Simulation summary

adsorbate-free wurtzite ZnO(10-10), reaction Zn* + GaCl3(g) → [1 Ga in Zn's place, with 1 Cl adsorbed]* + ZnCl2(g) at a top Zn atom (originally bonded to 3 O), 1.34 nm^2 surface supercell; RPBE//r2SCAN+rVV10 (remark: not checked against measurements); energy of reaction for the conversion: -1.14 eV